hexagonal GaN, pair made of Ga-site Cd and Ga-site Ca, charge -1, spin 1/2, about Cs symmetry, nucleus: Cd with 4 N at 2.15 to 2.18 Å, part of the defect, 2.18 Å from the atom with the most spin by DD-PBE0 on HSE06 geometries (remark: the isotropic part lacks core polarization) → isotropic ¹¹¹Cd hyperfine coupling a 188 MHz, axial ¹¹¹Cd hyperfine coupling b (A∥ = a + 2b) -13.3 MHz